Compound; Symmetry; Case; Theory; Remark; Result
wurtzite GaN; P63mc; interstitial Ti, charge +3, spin 1/2, about Cs symmetry; HSE; -; "net spin on all the Ga atoms 0.07 electrons; net spin on all the N atoms 0.09 electrons; net spin on all the Ti atoms 0.84 electrons"
germanium; Fd-3m; Cl interstitial at the 90° Shockley partial dislocation, Burgers vector 1/6⟨112⟩, line along ⟨110⟩, glide plane (111), core structure: glide set, with the double-period reconstruction, one defect per 16.1 Å of line; r²SCAN; this method missed its lab check in Si; "binding energy to the dislocation (positive if they attract, Fermi level 0.02 eV above the valence band) 1.61 eV; binding energy to the dislocation (positive if they attract, Fermi level 0.24 eV above the valence band) 1.74 eV"
free-standing α-Al2O3(0001) slab (corundum, R-3c) with 8 cation layers; -; Miller indices referred to a 4.8 × 4.8 × 13.0 Å cell, 1 NH3 adsorbed per 20 Å² surface cell on each side; LDA on r2SCAN+rVV10 geometries; "not checked against measurements; sensitive to the arrangement of H"; magnitude of the difference between its faces' vacuum levels 0.00 eV
amorphous Ga2O3; -; "O atom (bonded to 3 Ga; 2.37 Å from the defect) at an O vacancy (charge +2; the missing O was bonded to 3 Ga; nearest metals Ga at 2.4 Å, Ga at 2.4 Å, Ga at 3.0 Å, Ga at 3.2 Å and Ga at 3.5 Å)"; r²SCAN; "such values missed their lab check; a learned potential made the glass; includes a lasting rearrangement of the glass"; "quadrupole coupling C_Q of ¹⁷O 5.45 MHz; field-gradient asymmetry η 0.85"
InCu4Sc; F-43m; DFT-r2SCAN optimised crystal structure; GGA-PBEsol; -; product ρλ of resistivity and mean free path (constant mean free path) 106 ×10⁻¹⁶ Ω m²
the gas-phase dissociative electron attachment e⁻ + CF3CH2OCF2CHF2 → CHF2CFOCH2CF3 + F⁻; -; parent molecule: 1,1,2,2-tetrafluoroethyl 2,2,2-trifluoroethyl ether; B2GP-PLYP-D3(BJ)//ωB97X-D3(BJ); not checked against measurements; thermochemical threshold energy at 0 K 1.77 eV
monoclinic hafnium oxide; -; carbon–hydrogen complex (C_O–H_i), O site with Hf coordination number 3 and average bond distance 2.08 Å, supercell moment 1 μB for charge +2, 0 μB for charge +1; HISS; "it has rearranged away from the named sites; one charge is never the lowest (negative U); the host also self-traps holes; such values missed their lab check"; "vertical emission energy if radiative (hole capture at charge +1) 1.80 eV; vertical photoionization energy (hole release from charge +2) 4.25 eV"
titanium disilicide; Fddd; antimony replacing titanium, a < b < c; LAK + defect scattering theory; not checked against measurements; residual resistivity in the dilute limit (averaged over directions) 34.1 μΩ cm per at.%
Ru(0001) with an adatom; -; reaction Ru(CO)3* → Ru(CO)3(g) at the added Ru atom (originally bonded to 3 Ru), 1.57 nm² cell; rev-vdW-DF2//r2SCAN+rVV10; "not checked against measurements; a state may be metastable; its electronic state is in doubt"; desorption energy of the etch product 3.81 eV
gas-phase reaction TeH(NHtBu) → TeH + NHtBu; -; -; ωB97M(2)//PBE0-D3(BJ); "not checked against measurements; spin-orbit coupling is treated only roughly"; bond dissociation enthalpy at 298 K 200.9 kJ/mol
melt-quenched amorphous InGaZnO4 (quench rate 270 K/ps); -; "O atom (bonded to 2 In, 1 Ga and 1 Zn; 2.93 Å from the defect) at an O vacancy (charge +2; the missing O was bonded to 1 In, 1 Ga and 2 Zn; nearest metals Ga at 2.2 Å, In at 2.4 Å, Zn at 2.7 Å, Zn at 2.9 Å and Ga at 3.3 Å)"; r²SCAN; "not checked against measurements; a learned potential made the glass; without the cell's charged background, about 0.2 eV higher per unit of positive charge; with the core hole its sign may differ"; "initial-state O 1s binding-energy shift (relative to its element's mean in the defect-free film) 0.06 eV; initial-state O 1s binding-energy shift (relative to the same atom without the defect) 0.05 eV"
amorphous Si3N4 with 4.3 NH2 and 4.3 NH per nm²; -; etch step (*N)3SiF + H2O(g) → (*N)2SiF(OH) + *NH (H2O breaking the Si-N back bond), at a site where one Si atom starts bonded to F at 1.59, N at 1.73, N at 1.76, N at 1.78 Å, 1.16 nm² cell; transition-state theory on RPBE//r2SCAN+rVV10; "r2SCAN+rVV10 missed its lab check on barriers; its edge-sharing tetrahedra may be unusually reactive; one patch of a glass that a learned potential made; one site of one small amorphous model; the surface is metastable, as it has a lower form"; "log10 of the rate of crossing the barrier in s⁻¹ (from the gas at 1 Torr, per free site, 25 °C) -14.1; log10 of the rate of crossing the barrier in s⁻¹ (from the gas at 1 Torr, per free site, 250 °C) -7.4; log10 of the rate of crossing the barrier in s⁻¹ (from the gas at 1 Torr, per free site, 600 °C) -3.9; log10 of the rate constant of crossing the barrier in s⁻¹ (from the adsorbed state, 25 °C) -6.3"
La-doped wurtzite ZnO with La on 12.5% of cation sites and charge-compensating vacancies on 6.25% of cation sites; -; unstressed, disorder represented by a single Zn39La6O48 quasirandom cell; HSE; not checked against measurements; "static permittivity perpendicular to c (at fixed strain) 11.60; static permittivity along c (at fixed strain) 12.01"
iridium; Fm-3m; vacancy-assisted lanthanum migration, substitutional on the Ir site, paired with V_Ir; RPBE on r2SCAN geometries; "not checked against measurements; may not be converged with the cell's size"; solute-vacancy binding energy (positive if they attract) 0.97 eV
diamond cubic Si; Fd-3m; interstitial C, charge -1, spin 1/2, about Cs symmetry, nucleus: Si with 4 Si at 2.33 to 2.36 Å, 5.49 Å from the atom with the most spin, mean of 2 alike; HSE; the isotropic part lacks core polarization; "principal ²⁹Si hyperfine value (smallest in size) -19.8 MHz; principal ²⁹Si hyperfine value (middle in size) -19.8 MHz; principal ²⁹Si hyperfine value (largest in size) -22.2 MHz"
gaseous SiCpH; -; name: (cyclopentadienyl)hydridosilicon; binary-encounter-Bethe (BEB) theory on Hartree-Fock orbitals with an ωB97M-V threshold; not checked against measurements; "electron-impact ionization rate coefficient (Maxwellian electrons, kT = 2 eV) 9.4e-16 m³/s; electron-impact ionization rate coefficient (Maxwellian electrons, kT = 3 eV) 5.7e-15 m³/s; electron-impact ionization rate coefficient (Maxwellian electrons, kT = 5 eV) 2.9e-14 m³/s; electron-impact ionization rate coefficient (Maxwellian electrons, kT = 10 eV) 1.2e-13 m³/s"
hydrogen interstitial defect in a-In-Ga-O, In/Ga = 1/5; -; charge state q = +1, hydroxyl with r(O–Ga) = 2.10 Å, r(O–In) = 2.13, 2.33 Å and r(H···O) = 1.73 Å to the next O; r²SCAN; "a learned potential made the glass; this method's wavenumbers just missed their lab check"; "harmonic O-H stretch wavenumber 3384 cm-1; O-H bond length 0.980 Å; Bader charge of H 0.59 e"
HfO2 in the orthorhombic Pbcn structure with 6.25% In and 6.25% Nb substitution on the cation sublattice; -; unstressed, disorder represented by a single Hf28In2Nb2O64 quasirandom cell; r2SCAN+rVV10; not checked against measurements; "shortest edge of the pseudocubic cell 4.894 Å; middle edge of the pseudocubic cell 5.200 Å; longest edge of the pseudocubic cell 5.720 Å"
FE HfO2(111) (Pca2_1) between Si-terminated NiSi2(111) plates with no voltage across them; -; 6-cation-plane slab, NiSi2 in the fluorite structure epitaxially strained to the slab, atomically abrupt contacts, no domain walls, zero of polarization at cubic fluorite; RPBE on r2SCAN+rVV10 geometries; "the same calculation in r2SCAN+rVV10 missed its lab check; the electrode is strained by up to 6.5%; includes any change in the interface's bonding"; change in the electron barrier on polarization switching (pointing away from the electrode minus toward it) -0.43 eV
wurtzite AlN; P63mc; C on N's site next to a vacancy of N, charge +1, spin 1/2, about Cs symmetry, nucleus: Al with 2 N at 1.84 Å and 1 C at 1.85 Å, 3.47 Å from the atom with the most spin; PBEsol on HSE06 geometries; -; "quadrupole coupling eQVzz/h of ²⁷Al 26.9 MHz; net spin on the atom (in its Voronoi cell) 0.059 electrons"
3C-silicon carbide; -; gold replacing silicon, neutral defect with 3 unpaired electrons; r2SCAN + T-matrix; "not checked against measurements; leaves out scattering by the defect's spin or reorientation"; resonant phonon-scattering frequency 2.9 THz
polar orthorhombic HfO2 doped with 6.25% Ce (cation-site basis), dopant-ordered by filling adjacent cation planes perpendicular to the Pca2_1 c axis in turn; -; no external stress, supercell composition Hf30Ce2O64; HSE; not checked against measurements; calculated band gap (counting any defect levels) 4.13 eV
the reaction cyclo[C(C)CCHCHCH]* → CCHCHCHCC* on Al/Ni-terminated NiAl(110); -; -; RPBE//rev-vdW-DF2; not checked against measurements; reaction energy (each species adsorbed separately) -0.09 eV
amorphous In-Zn oxide (In:Zn = 1:1); -; metal with a share of the trapped electrons at an O vacancy (charge 0); HSE06 on r2SCAN geometries; "such values missed their lab check, which had only other elements; a learned potential made the glass; some sites may ionize in a larger cell; some sites aren't minima in HSE06; some sites include a lasting rearrangement of the glass"; "size of the quadrupole coupling C_Q of ¹¹⁵In (mean over 15 sites where that is In) 246 MHz; size of the quadrupole coupling C_Q of ¹¹⁵In (lowest of 15 sites where that is In) 116 MHz; size of the quadrupole coupling C_Q of ¹¹⁵In (highest of 15 sites where that is In) 345 MHz; scatter (1σ) of the size of the quadrupole coupling C_Q of ¹¹⁵In (over 15 sites where that is In) 60 MHz; size of the quadrupole coupling C_Q of ¹¹⁵In (mean over the 5 sites where it's bonded to 3 O) 299 MHz; size of the quadrupole coupling C_Q of ¹¹⁵In (mean over the 6 sites where it's bonded to 4 O) 236 MHz"